1. orthorhombic W3MoO12 (Pmmm), (010) plane strained biaxially by +1.6%, remaining dimensions unchanged: DFT (r2SCAN) (remark: doubtful) electron effective mass m* 0.26 m_e
2. monoclinic Hg2GaAlCl4 (Cm): DFT (PBEsol) electron effective mass m* 0.56 m_e
3. monoclinic Sc4TeSe5 (C2), uniaxially strained by +1.2% along [100]: DFT (r2SCAN) (remark: doubtful) electron effective mass m* 1.25 m_e
4. rhombohedral Ba3Be3As2PH3 (R3), biaxial ε∥ = +2.4%, (10-10) plane: DFT (r2SCAN) (remark: doubtful) electron effective mass m* 0.79 m_e
5. rhombohedral CdBi2S4 (R-3m), uniaxially strained by -0.75% along [1-100]: rev-vdW-DF2 electron effective mass m* 0.20 m_e
6. AuBiO2 (C2/m): DFT (PBEsol) electron effective mass m* 0.27 m_e
7. orthorhombic Cs2SeS2 (Cmc21): DFT (LDA) electron effective mass m* 0.61 m_e
8. AlB4N5 (I-4), +3% uniaxial strain along [001], other dimensions held: DFT (PBEsol) electron effective mass m* 0.41 m_e
9. C7H7NO2S4 (P21/c), at 3 GPa: PBEsol+D3(BJ) (remark: doubtful) electron effective mass m* 3.09 m_e
10. tetragonal Ba2OTe (P4/nmm): optB86b-vdW electron effective mass m* 0.37 m_e
11. rhombohedral K2CdSnI6 (R3): hybrid DFT (HSE06) electron effective mass m* 0.35 m_e
12. monoclinic PbFBr (C2/m): optB88-vdW electron effective mass m* 0.76 m_e
13. Cd3Al2P4 (C2/c): AM05 (remark: doubtful) electron effective mass m* 0.33 m_e
14. LiLa2FeO6 (R-3), -2% biaxial strain in the (11-20) plane: hybrid DFT (HSE06) (remark: not the ground state; doubtful) electron effective mass m* 1.52 m_e
15. tetragonal BaSrSnS4 (I4mm): DFT (r2SCAN) electron effective mass m* 0.44 m_e
16. monoclinic NaAgMnTe2 (Cm), external pressure of 1.5 GPa: DFT (PBEsol) electron effective mass m* 2.07 m_e